In experiments on Ga2O3 (C2/m), the cohesive energy is 4.94 eV per atom (heats of formation). In experiments on Ga2O3 (alpha, R-3c), the density is 6.44 g/cm³. Within r2SCAN+rVV10, Ga2O3 [Pnma] (no spin) is found to have a density ρ of 5.76 g/cm^3 and a cohesive energy of 4.98 eV per atom.
A (0001)-oriented surface of Ba4SnIr2O12 [No. 166] was studied in r²SCAN, where its surface energy σ equals 0.45 J m⁻².
Au2RuSe2 [No. 1] (spin-paired calculation) was studied in r2SCAN+rVV10, where its formation enthalpy equals -0.04 eV per atom.
Within r2SCAN+rVV10, alphaII-VO(PO4) is found to have a shear modulus of 49 GPa and a modulus of elasticity of 111 GPa.
Co3In2P4 [No. 14] was studied in r2SCAN+rVV10, where its formation enthalpy equals -0.36 eV per atom.
Within r²SCAN, a (210)-oriented surface of Mo(N3)3 [No. 221] (remark: may be polar) is found to have a surface energy σ of 0.07 J m⁻².
Within r2SCAN+rVV10, BiCu3SnS4 [No. 143] is found to have a density ρ of 5.68 g/cm^3, a signed distance to the hull of all other phases (positive above) of 43 meV atom⁻¹, a cohesive energy of 3.76 eV per atom and a N(E_F) of 0.47 per eV per atom.
BaIn2Ge2As2 [No. 160] was studied in r2SCAN+rVV10, where its formation enthalpy equals -0.48 eV per atom.
Cr6CN3 [No. 146] was studied in r²SCAN, where its volume per atom equals 9.7 Å³ per atom.
MnFe2Ni9 [No. 164] was studied in r²SCAN, where its shear modulus equals 108 GPa and its modulus of elasticity equals 275 GPa.
LiB2C5N [No. 38] was studied in HSE, where its theoretical bandgap energy equals 0.72 eV.
Within r²SCAN, NbWCo4 [No. 216] is found to have a volume per atom of 12.7 Å³ per atom.
Co2HfSnO6 [No. 33] was studied in r2SCAN+U+rVV10, where its formation enthalpy equals -2.18 eV per atom.
Within r²SCAN, a (10-10)-oriented surface of TiWN2 [No. 194] is found to have a workfunction of 3.77 eV.
Nb3Al2C [No. 213] was studied in r²SCAN, where its bulk modulus K equals 199 GPa.
Within r2SCAN+U, Ba2MnF7 [P21/c] is found to have a density ρ of 5.07 g/cm^3 and a signed distance to the hull of all other phases (positive above) of 32 meV atom⁻¹.
ZnGeO2 [No. 29] was studied in r²SCAN, where its volume per atom equals 14.3 Å³ per atom.
CrF5 [No. 57] was studied in r2SCAN+U+rVV10, where its density ρ equals 3.16 g/cm^3 and its signed distance to the hull of all other phases (positive above) equals -29 meV atom⁻¹.
CrNb2N3 [No. 189] was studied in r²SCAN, where its maximum local magnetic moment equals 1.71 μB, its saturation magnetisation μ_0M_s equals 0.00 T, its absolute spin polarisation at the Fermi level equals 0.00 % and its energetic preference for ferromagnetism over the lowest-lying alternative ordering equals -57 meV per magnetic atom.
Within r2SCAN+rVV10, Al3Si4Sb3 [P1] is found to have a formation enthalpy of -0.10 eV per atom.
LiAlH4 [P21212] was studied in r²SCAN (remark: the crystal is unstable), where its ΔE for H2 release equals 0.09 eV per molecule.
Within r2SCAN+rVV10, InSiS [No. 10] is found to have a formation enthalpy of -0.43 eV per atom.
Within r²SCAN, Sc2Re [R-3m] (remark: the magnetic order is undecided) is found to have a maximum local magnetic moment of 0.57 μB, a saturation magnetisation μ_0M_s of 0.00 T, an absolute spin polarisation at the Fermi level of 0.00 % and an energetic preference for ferromagnetism over the lowest-lying alternative ordering of -1 meV per magnetic atom.
Within r²SCAN, KMnMoO4F [C2/c] is found to have a magnetic moment of 0.00 Bohr magnetons per atom.